Computed values

compound  symmetry  system  functional  remark  result
Si(111)-2×2 with adatoms plus rest atoms, clean  -  surface Si atom (bonded to 2 Si, and to C of the adsorbate; 0.3 Å above the adsorbate-free surface's top heavy atom) beside intact adsorbed pyridine, coverage 0.65 × 10¹⁴ cm⁻²  r2SCAN on r2SCAN+rVV10 geometries  the real surface's full reconstruction is left out  ground-state partial charge on Si from Bader analysis 0.63 e; final-state partial charge on Si from Bader analysis, including the charge of the core hole -0.42 e
O_i near the interfaces of the ZrO₂/SiO₂/Si(001) stack  -  6.5 Å into the Si from interface 1, the upper (001) face of Si against SiO2, bonded to 2 Si at charge 0  HISS  one site in one model; shallow levels aren't counted  q for all EF within the Si band gap 0.00 e
single Pb atom adsorbed on clean orthorhombic NiSi(010) (Pnma axes, b shortest)  -  -  rev-vdW-DF2  the same calculation in r2SCAN+rVV10 missed its lab check on metal adatoms; the thin slab distorts; the surface is metastable, as it has a lower form  Eb of the adatom relative to the free atom (negative = bound) -3.921 eV
InGaZnO₄ (amorphous)  -  O atom (of those within 4 Å) whose 1s level changes most at an O vacancy (charge +2)  r2SCAN with half a core hole  such values missed their lab check; a learned potential made the glass; some sites include a lasting rearrangement of the glass  mean O K-edge absorption onset over the 3 sites bonded to 3 In (cross-section threshold 0.25 Mb, 1 eV broadening, calibrated to the measured ZnO peak) 530.94 eV; ⟨E_onset⟩ of O K-edge XAS over the 7 sites bound to 1 In and 2 Ga (σ = 0.25 Mb, 1 eV smearing, energy scale set by the measured ZnO peak) 532.15 eV; O K-edge XAS onset energy averaged over the 8 sites coordinated by 1 In, 1 Ga and 1 Zn (at a cross section of 0.25 Mb, broadened by 1 eV, aligned to the experimental ZnO peak) 531.58 eV
hexagonal tantalum nitride (TaN)  P6̄m2  cleavage through a sheet of interstitial C in the (10-10) plane, WC-type, C areal density 2.95 nm⁻² = 1 per 4 primitive cells of the cleavage plane, neutral cell, 1.70 Å interlayer cut, one side N-terminated and the other Ta-terminated, C ending up on the relaxed Ta side  r2SCAN meta-GGA  r2SCAN probably overstates the clean faces' magnetism  Bader charge on C -1.55 e; nearest C–Ta separation 2.026 Å; C height above the topmost host atom -2.03 Å
adsorbate-free W(110)  -  C atom (bonded to 3 H and N; C-N 1.44 Å; one of 4 alike) of intact adsorbed Sn(NMe2)4, coverage 0.88 × 10¹⁴ cm⁻²  r2SCAN+rVV10  at best metastable, as a reacted form is lower  length of the shortest carbon–hydrogen bond 1.09 Å; largest bonded C–H distance 1.11 Å; vertical distance above the highest heavy atom of the adsorbate-free surface 3.7 Å
amorphous In-Ga oxide (In:Ga = 2:1)  -  O atom (bonded to 1 In and 2 Ga; to 2 In and 2 Ga without the defect; 3.93 Å from the defect) at interstitial H (charge -1; as a hydroxyl; nearest metals Ga at 2.5 Å, In at 2.6 Å, In at 2.7 Å, Ga at 2.8 Å and In at 3.5 Å)  r2SCAN meta-GGA  not checked against measurements; a learned potential made the glass; it may ionize in a larger cell; metals trap two of the electrons, and in HSE06 such forms are almost never as stable as charge +1; without the cell's charged background, about 0.2 eV higher per unit of positive charge; with the core hole its sign may differ  initial-state O 1s core-level shift (CLS) from the mean O binding energy in the defect-free film -0.16 eV; ΔEB(O 1s, initial state) with respect to the same site in the defect-free cell -0.09 eV
a single Ag adatom at a B step (with a triangular microfacet) of Rh(111)  -  -  RPBE  the same calculation in r2SCAN+rVV10 missed its lab check on barriers  upper-terrace diffusion barrier (hopping) 0.071 eV; barrier to adatom hopping along the ascending step edge, on the lower terrace side 0.337 eV; step-edge crossing barrier for a downward hop, referenced to the adatom at the upper edge 0.366 eV; ESB for a descending hop (descent transition state relative to terrace transition state) 0.309 eV; Eex for descent of the step (from the upper edge) 0.917 eV; step-edge (Ehrlich–Schwoebel) barrier for interlayer exchange, descent saddle minus terrace saddle 0.859 eV